Calculated properties

At the PBE0-D3(BJ)//ωB97X-D3(BJ) level, the gas-phase dissociative electron attachment e⁻ + Si(tBu)F3 → SiF3 + tBu⁻ (remark: not checked against measurements) shows a thermochemical threshold energy at 0 K of 3.94 eV.

At the ωB97M-V//ωB97X-D3(BJ) level, gas-phase CO⁺ formation via e⁻ + RuI$_2$(CO) → RuI$_2$ + CO⁺ + 2e⁻ (remark: not checked against measurements) shows a thermochemical threshold energy at 0 K of 15.60 eV.

At the CCSD(T)//ωB97X-D3(BJ) level, the gas-phase electron–GaOCl collision process yielding the GaO⁺ fragment ion, a neutral Cl atom and 2 free electrons (remark: not checked against measurements) shows a thermochemical threshold energy at 0 K of 13.77 eV.

At the B2GP-PLYP-D3(BJ)//ωB97X-D3(BJ) level, the SiCl(C$_2$H$_4$) + Cl⁻ channel of DEA to gaseous SiCl$_2$(C$_2$H$_4$) (remark: not checked against measurements) shows a thermochemical threshold energy at 0 K of 1.01 eV.

According to B2GP-PLYP-D3(BJ)//ωB97X-D3(BJ), the gas-phase dissociative ionization e⁻ + MoCpBr2 → MoCpBr + Br⁺ + 2 e⁻ (remark: not checked against measurements) has a thermochemical threshold energy at 0 K of 14.97 eV.

According to B2GP-PLYP-D3(BJ)//ωB97X-D3(BJ), the gas-phase ion-pair formation e⁻ + SiH3(NEt2) → SiH2(NEt2)⁺ + H⁻ + e⁻ (remark: not checked against measurements) has a thermochemical threshold energy at 0 K of 9.21 eV.

According to CCSD(T)//ωB97X-D3(BJ), the gas-phase ion-pair formation e⁻ + S2Cl2 → SSCl⁺ + Cl⁻ + e⁻ (parent molecule: disulfur dichloride) (remark: not checked against measurements) has a thermochemical threshold energy at 0 K of 7.60 eV.

According to PBE0-D3(BJ)//ωB97X-D3(BJ), the gas-phase dissociative ionization e⁻ + SiH2(nPr) → SiH(nPr) + H⁺ + 2 e⁻ (remark: not checked against measurements) has a thermochemical threshold energy at 0 K of 16.58 eV.